[DD-PBE0] fluorine incorporated in place of oxygen in an amorphous InGaZnO4 network quenched at 3 kelvin per picosecond, at an O site originally bonded to Ga at 1.87 Å, Zn at 2.06 Å, In at 2.12 Å (remark: a learned potential made the glass; not checked against measurements; one site in one model; includes a lasting rearrangement of the glass): (1+/1-) CTL below the CBM = -0.40 eV
[DD-PBE0] +2 charged peroxide defect (self-trapped holes) in amorphous indium gallium zinc oxide (In:Ga:Zn = 2:3:1), on atoms within a few Å of an O site at the top of the valence band, originally bonded to Zn at 1.90 Å, Zn at 1.92 Å, In at 2.07 Å (remark: a learned potential made the glass; not checked against measurements, and a related check on crystals missed; one site in one model): (2+/0) CTL below the CBM = 2.07 eV, (2+/0) CTL above the VBM = 1.44 eV
[HISS] oxygen vacancy in 5:1:3 amorphous In-Ga-Zn oxide (In:Ga:Zn cation ratio), 168-atom sample no. 6 (remark: a learned potential made the glass; not checked against measurements): E_c − E(+2/0), lowest-energy site for each charge state = -0.37 eV
[HSE06 (relaxed in HSE06)] N on O's site in amorphous Ga-Zn oxide (Ga:Zn = 1:2), at an O site originally bonded to Ga at 1.87 Å, Zn at 1.99 Å, Zn at 2.20 Å, Zn at 2.21 Å (remark: a learned potential made the glass; not checked against measurements, and a related check on crystals missed; the RPA puts such levels lower in energy; one site in one model): (1+/1-) CTL below the CBM = 1.47 eV
[DFT-HSE06] nitrogen substituting for oxygen in amorphous indium gallium oxide with In:Ga = 2:1, at an O site originally bonded to In at 2.08 Å, In at 2.14 Å, In at 2.15 Å, In at 2.40 Å (remark: a learned potential made the glass; not checked against measurements, and a related check on crystals missed; a single hole may be bound too weakly; one site in one model): (1+/0) CTL below the CBM = 1.19 eV, (0/1-) CTL below the CBM = 0.61 eV, (1+/0) CTL above the VBM = 1.34 eV, (0/1-) CTL above the VBM = 1.92 eV
[DFT-HSE06] interstitial O in amorphous In-Ga-Zn oxide (In:Ga:Zn = 2:1:3), at a site where it rests at charge 0 as a peroxide ion, with O bonded to Zn at 2.14 Å, In at 2.27 Å, In at 2.34 Å, and O bonded to Zn at 2.06 Å, Zn at 2.07 Å, Ga at 2.23 Å (remark: a learned potential made the glass; not checked against measurements, and a related check on crystals missed; a single hole may be bound too weakly; one site in one model; includes a lasting rearrangement of the glass): (1-/2-) CTL below the CBM = 0.66 eV, (1-/2-) CTL above the VBM = 1.56 eV
[HISS] F on O's site in amorphous In-Ga-Zn oxide (In:Ga:Zn = 1:3:2), at an O site originally bonded to Ga at 1.85 Å, Ga at 1.87 Å, Ga at 1.89 Å (remark: a learned potential made the glass; not checked against measurements; one site in one model; the ion has left its site, so it's more like an interstitial near a neutral vacancy): (1+/1-) CTL below the CBM = 0.32 eV
[DFT-r2SCAN] fluorine substituting for oxygen in amorphous indium gallium oxide with In:Ga = 1:1, at an O site originally bonded to Ga at 1.83 Å, In at 2.09 Å, In at 2.10 Å (remark: a learned potential made the glass; not checked against measurements; one site in one model; in a larger cell the conduction band may take its electrons; the ion has left its site, so it's more like an interstitial near a neutral vacancy): (1+/1-) CTL below the CBM = -0.82 eV
[DD-PBE0] interstitial O in amorphous In-Ga-Zn oxide (In:Ga:Zn = 3:1:2), at a site where it rests at charge 0 as a peroxide ion, with O bonded to Zn at 2.02 Å, and O bonded to Zn at 1.93 Å, Ga at 1.98 Å, In at 2.39 Å (remark: a learned potential made the glass; not checked against measurements, and a related check on crystals missed; a single hole may be bound too weakly; one site in one model): (0/1-) CTL below the CBM = 0.94 eV, (1-/2-) CTL below the CBM = 1.38 eV, (0/1-) CTL above the VBM = 2.04 eV, (1-/2-) CTL above the VBM = 1.60 eV
[DFT-HSE06] fluorine substituting for oxygen in amorphous Ga2O3, at an O site originally bonded to Ga at 1.90 Å, Ga at 1.90 Å, Ga at 1.98 Å (remark: a learned potential made the glass; not checked against measurements; one site in one model): (1+/1-) CTL below the CBM = 0.03 eV
[HSE06 (relaxed in HSE06)] interstitial O in amorphous In-Ga-Zn-O with an In:Ga:Zn atomic ratio of 1:2:1, at a site where it rests at charge 0 as a peroxide ion, with O bonded to Ga at 1.97 Å, Zn at 2.06 Å, and O bonded to In at 2.15 Å, In at 2.16 Å (remark: a learned potential made the glass; not checked against measurements, and a related check on crystals missed; the RPA puts such levels lower in energy; one site in one model): (0/2-) CTL below the CBM = 0.85 eV
[DFT-r2SCAN] an interstitial O2 molecule in amorphous In-Zn oxide (In:Zn = 1:3), at a site beside a void where it rests at charge 0 as a triplet O2 molecule, with O bonded to no metal, and O bonded to no metal (remark: a learned potential made the glass; not checked against measurements, and a related check on crystals missed; one site in one model; in a larger cell the conduction band may take its electrons): (0/2-) CTL below the CBM = 0.10 eV, (0/1-) CTL below the CBM = 0.02 eV, (1-/2-) CTL below the CBM = 0.17 eV
[DD-PBE0] self-localized holes in the peroxide configuration (q = +2) in an amorphous In-Zn-O network with 1 In to every 2 Zn, on atoms within a few Å of an O site at the top of the valence band, originally bonded to Zn at 1.89 Å, Zn at 2.00 Å, In at 2.17 Å, In at 2.51 Å (remark: a learned potential made the glass; not checked against measurements, and a related check on crystals missed; a single hole may be bound too weakly; one site in one model; includes a lasting rearrangement of the glass): (2+/1+) CTL below the CBM = 1.39 eV, (2+/1+) CTL above the VBM = 1.30 eV
[HSE06 (relaxed in HSE06)] interstitial H in amorphous In2O3, mean over samples (remark: a learned potential made the glass; not checked against measurements; the RPA puts such levels lower in energy; some of its traps are shallow in r2SCAN, and may ionise in a larger cell): E_c − E(+1/-1), lowest-energy site for each charge state = -0.93 eV
[HSE06 (relaxed in HSE06)] interstitial O in amorphous In-Ga-Zn oxide (In:Ga:Zn = 3:1:1), at a site where it rests at charge 0 as a peroxide ion, with O bonded to In at 2.26 Å, In at 2.29 Å, In at 2.31 Å, and O bonded to In at 2.27 Å, In at 2.28 Å (remark: a learned potential made the glass; not checked against measurements, and a related check on crystals missed; one site in one model): (0/1-) CTL below the CBM = 0.02 eV, (1-/2-) CTL below the CBM = 0.38 eV, (0/2-) CTL above the VBM = 1.86 eV, (0/1-) CTL above the VBM = 2.05 eV, (1-/2-) CTL above the VBM = 1.68 eV
[DFT-HSE06] N on O's site in amorphous In-Ga-Zn oxide (In:Ga:Zn = 2:1:2), at an O site originally bonded to Ga at 1.82 Å, Ga at 1.85 Å, Zn at 1.98 Å (remark: a learned potential made the glass; not checked against measurements, and a related check on crystals missed; a single hole may be bound too weakly; one site in one model): (1+/0) CTL below the CBM = 0.67 eV, (0/1-) CTL below the CBM = 0.62 eV, (1+/0) CTL above the VBM = 1.58 eV, (0/1-) CTL above the VBM = 1.63 eV